Calculated properties

One Cl2 molecule in amorphous carbon-doped silicon oxide (SiCOH) with a methyl/Si molar ratio of unity (represented by Si₂₂C₂₂O₃₃H₆₆) (in the limiting constriction of one cell, whose centre lies 2.22 Å from the nearest atom of the undistorted network, shortest contact 2.73 Å for Cl···H) was studied in r2SCAN on r2SCAN+rVV10 geometries (remark: not checked against measurements; the glass is a bond-switching model; for the intact gas, which may also react with the glass; what the saddle joins is unconfirmed; the barrier is only a lower bound for its path; a lower path may be missing), where its gas permeation barrier, taken as the maximum insertion energy along the easiest path through the glass with respect to the free gas equals 0.43 eV and its migration barrier from the lowest-energy site to the highest saddle point on the most favorable path through the glass equals 0.41 eV.